- C₅FeS₅ [C2/c, monoclinic], under 4 GPa pressure: r2SCAN+rVV10 volume 17.8 Å³ per atom
- Pt₇Ag [R-3m, rhombohedral], under 7.5 GPa pressure: DFT-r2SCAN volume 15.1 Å³ per atom
- BiPb₄SbBr₂ [Imma, orthorhombic]: SevenNet-l3i5 (machine-learned potential) volume 34.9 Å³ per atom
- AlNi₂RuC [P4/mmm, tetragonal]: optPBE-vdW volume 11.6 Å³ per atom
- Al₅CoRu₅Nb [I-4m2, tetragonal]: PET-OMat-S (machine-learned potential) volume 13.7 Å³ per atom
- Zr3NbCN3 [Amm2]: TM volume 11.9 Å³ per atom
- AlInCu₂O₄ [P2/m, monoclinic], -0.5% (100) biaxial strain: DFT-PBEsol volume 11.7 Å³ per atom
- HfAg₃NaS₄ [P-42m, tetragonal]: DFT-PBEsol volume 23.7 Å³ per atom
- Al₃Ga₅Se₅S₃ [P3m1, trigonal]: rev-vdW-DF2 volume 23.8 Å³ per atom
- Al4N3P [R3m]: WC volume 12.5 Å³ per atom
- ScYCO [R-3m, rhombohedral]: DFT-PBEsol volume 15.1 Å³ per atom
- Mo2WRu4Co [C2/m], at 2.5 GPa: DFT-r2SCAN volume 13.9 Å³ per atom
- Ni₇Co₂Mn₃ [Pmmm, orthorhombic], under 12 GPa pressure: MEAM (force field) volume 10.6 Å³ per atom
- Hg₂Mg₂Sr [I4/mmm, tetragonal]: BLYP volume 28.5 Å³ per atom
- Mn₂CaAs₂ [P4/nmm, tetragonal]: SevenNet-0 (machine-learned potential) (remark: not the ground state) volume 18.3 Å³ per atom
- MnCu₂SiS₃Se [Cm, monoclinic], under 2.5 GPa pressure: PET-OMat-S (machine-learned potential) volume 18.7 Å³ per atom